When a surface Hf atom (bonded to 4 O and 2 F, and to Cl of the adsorbate; 0.9 Å below the adsorbate-free surface's top heavy atom) beside reacted SiCl4 (split into Cl3Si (on Hf and O) and Cl (on Hf)) on HfO2(001) (monoclinic, fluorinated, bridging F: 7.6 nm⁻²) (coverage 0.95 per nm²) is calculated with HSE06 ΔSCF on r2SCAN+rVV10 geometries (remark: its lab check passed, but had no case like this; one of several forms of this termination; the surface is metastable, as it has a lower form; other products may be lower; less sure for a transition metal in a compound), the hafnium 4f7/2 core-electron binding energy shift (ΔCEBE) from the same level in the substrate is 0.66 eV.